Computed values

* a free-standing (011) film of 8 cation layers cut from polar orthorhombic (Pca21) HfO2, polar axis c, at -1.5% biaxial strain, with 1 × (OH⁻ added on the positive face and H⁺ added on the negative face) per 36 Å² cell: r2SCAN+rVV10 (remark: not checked against measurements) change from the bulk in the spacing between cation layers 1 and 2 (counted from the polarization's positive face) -21.1 %, change from the bulk in the spacing between cation layers 2 and 3 (counted from the polarization's positive face) 10.0 %, change from the bulk in the spacing between cation layers 3 and 4 (counted from the polarization's positive face) -2.7 %, change from the bulk in the spacing between cation layers 4 and 5 (counted from the polarization's positive face) 2.0 %, change from the bulk in the spacing between cation layers 5 and 6 (counted from the polarization's positive face) -1.7 %, change from the bulk in the spacing between cation layers 6 and 7 (counted from the polarization's positive face) 4.0 %
* freestanding ZrO2 thin film with (111) surfaces and 4 cation layers derived from the cubic P-43m structure, bare, held to its symmetry: r2SCAN+rVV10 (remark: this method missed its lab check; keeps its phase only while its symmetry is held) change from the bulk in the spacing between cation layers 1 and 2 (counted from the face with the higher vacuum level) -1.7 %, change from the bulk in the spacing between cation layers 2 and 3 (counted from the face with the higher vacuum level) 0.1 %, change from the bulk in the spacing between cation layers 3 and 4 (counted from the face with the higher vacuum level) -1.8 %
* unsupported ultrathin film of alpha-phase Al2O3 (corundum, R-3c) consisting of 9 cation layers parallel to (10-10), indexed on a 4.8 × 4.8 × 13.0 Å cell, bare: r2SCAN+rVV10 (remark: this method missed its lab check) change from the bulk in the spacing between cation layers 1 and 2 (counted from the surface, mean of both faces) 0.4 %, change from the bulk in the spacing between cation layers 2 and 3 (counted from the surface, mean of both faces) 6.9 %, change from the bulk in the spacing between cation layers 3 and 4 (counted from the surface, mean of both faces) -2.8 %, change from the bulk in the spacing between cation layers 4 and 5 (counted from the surface, mean of both faces) 1.4 %
* substrate-free Hf0.5Zr0.5O2 film with a thickness of 6 cation layers, cut parallel to the (010) plane of the polar Pca21 crystal, polar axis c, Hf and Zr in alternate planes, with 2 HCl taken up on each face per 27 Å² cell: r2SCAN+rVV10 (remark: not checked against measurements) change from the bulk in the spacing between cation layers 1 and 2 (counted from the surface, mean of both faces) -1.9 %, change from the bulk in the spacing between cation layers 2 and 3 (counted from the surface, mean of both faces) 0.0 %, change from the bulk in the spacing between cation layers 3 and 4 (counted from the surface, mean of both faces) -0.5 %
* freestanding (100)-oriented brookite (Pbca) TiO2 film 2 cation layers thick, indexed on a 9.2 × 5.4 × 5.1 Å cell, bare: r2SCAN+rVV10 (remark: this method missed its lab check; the film left that phase as it relaxed, and what it became depends on the search) change from the bulk in the spacing between cation layers 1 and 2 (counted from the surface, mean of both faces) -12.3 %
* substrate-free (001) film of beta-Ga2O3 (C2/m) made up of 6 cationic layers, indexed on a 12.2 × 3.0 × 5.8 Å cell, at -2% biaxial strain, bare: r2SCAN+rVV10 (remark: this method missed its lab check) change from the bulk in the spacing between cation layers 1 and 2 (counted from the surface, mean of both faces) 4.9 %, change from the bulk in the spacing between cation layers 2 and 3 (counted from the surface, mean of both faces) -0.6 %, change from the bulk in the spacing between cation layers 3 and 4 (counted from the surface, mean of both faces) 0.6 %